First-principles data

## Au5Sn (R32), r2SCAN structure
r2SCAN + Boltzmann transport with a constant relaxation time results
remark: this method missed its lab check on Hall coefficients for a constant mean free path; the mean Hall coefficient's sign depends on the scattering that is assumed
ordinary low-field Hall coefficient RH for B ∥ a at 295 K (negative for electrons): -0.898 ×10⁻¹⁰ m³/C
low-field ordinary Hall coefficient RH at 295 K for B ∥ c: 0.226 ×10⁻¹⁰ m³/C
direction-averaged ordinary low-field Hall coefficient RH at 295 K (negative for electrons): -0.523 ×10⁻¹⁰ m³/C

## MoO2Cl2 adsorbed on OH-terminated amorphous InGaZnO4 (6.9 OH nm⁻²), coverage 0.86 per nm², intact
HSE06-D3//r2SCAN+rVV10 results
remark: not checked against measurements; partly dissociated, with a bond stretched by over 18%; one small patch, and a learned potential made the glass; the surface is metastable, as it has a lower form; at best metastable, as a reacted form is lower in r2SCAN+rVV10; a bond of the surface opens
E_ads (negative for stable adsorption): -1.81 eV

## TiO2 in the rutile structure with Ti partially replaced by Y and Ta (1 and 1, respectively, in 16 formula units), lowest arrangement found, stress-free, space group Cm
r2SCAN+rVV10 results
remark: not checked against measurements; the rutile cell can't hold a distortion that may lower it
maximum displacement of oxygen atoms from their ideal sites: 0.32 Å

## amorphous Si3N4 with surface densities of 4.3 NH2 and 4.3 NH per nm², tetrakis(dimethylamido)hafnium adsorbed on a full inhibitor layer of benzotriazole (bound by benzotriazole + NH2* → C6H4N3* + NH3; 3.4 per nm²), 1.16 nm² cell
rev-vdW-DF2//r2SCAN+rVV10 results
remark: not checked against measurements; one patch of a glass that a learned potential made; the slab has a lower form
adsorption energy of the intact molecule, negative when bound: -0.61 eV

## Sb in place of one Zr atom 4.6 Å below the Si-terminated ZrSi2(021) surface, axes c < a < b
rev-vdW-DF2 results
remark: this method missed its lab check on pure metals; metastable, as a structure with a displaced host atom lies lower
energy change on replacing one zirconium atom with antimony drawn from gaseous SbH3 less 3/2 H2, the removed atom going to solid zirconium: 3.38 eV

## OH⁺ formation by elimination of neutral RuO(OH) from gas-phase RuO(OH)2⁺
ωB97M-V//ωB97X-D3(BJ) results
remark: not checked against measurements; a ground state's spin is unsure
D(0 K): 6.94 eV

## gaseous Ru(CO)(PH3), name: carbonyl(phosphine)ruthenium
B2GP-PLYP-D3(BJ)//ωB97X-D3(BJ) results
remark: not checked against measurements
anion VDE: 1.51 eV

## amorphous phase of Si2N2O, one H2O molecule, at one cell's lowest site, centred 2.37 Å from the nearest atom of the undisturbed glass, closest contact H to O 1.72 Å, at rest
r2SCAN+rVV10 results
remark: a learned potential made the glass; for the intact gas, which may also react with the glass
net Bader charge on the molecule: -0.02 e
length of the molecule's longest bond: 0.991 Å
maximum atomic displacement of the glass: 0.15 Å
strain energy stored in the glass: 0.48 eV

## titanium monoaluminide (TiAl) (P4/mmm), P trapped at a vacancy of Ti, P next to 7 Ti and 5 Al, one Al atom moved from its own site to a site of Ti
r2SCAN meta-GGA results
remark: run without spin, though r2SCAN would give the crystal moments
partial charge on phosphorus from Bader analysis: -1.85 e
QTAIM atomic basin volume of P: 23.0 Å³

## interstitial O in amorphous Ga2O3, at a site where it rests at charge 0 as a peroxide ion, with O bonded to Ga at 2.14 Å, Ga at 2.16 Å, and O bonded to Ga at 1.84 Å, Fermi level at the conduction band minimum, against ½O2
HSE06 hybrid DFT results
remark: a learned potential made the glass; not checked against measurements, and a related check on crystals missed; one site in one model
energy required to form the defect in charge state 0: 0.54 eV
energy required to form the defect in charge state -2: -2.85 eV

## amorphous mixed oxide of indium, gallium and zinc in the atomic proportions 1:3:2, In atom (bonded to 5 O; 3.84 Å from the defect) at an O vacancy (charge +2; the missing O was bonded to 3 Ga; nearest metals Ga at 1.7 Å, Ga at 1.9 Å, Zn at 3.1 Å, Zn at 3.3 Å and Ga at 3.4 Å)
LAK on r2SCAN geometries results
remark: such values missed their lab check, which had only other elements; a learned potential made the glass; includes a lasting rearrangement of the glass
C_Q(¹¹⁵In): -241 MHz

## Al(N(CH3)2)Cl2 adspecies on the (110) surface of Al/Ni-terminated NiAl
r2SCAN+rVV10//rev-vdW-DF2 results
remark: the same calculation in rev-vdW-DF2 missed its lab check
adsorption energy (negative values indicate binding): -2.35 eV
formation energy (reference states: Al(s), CH4(g), NH3(g), HCl(g), H2(g)): -2.73 eV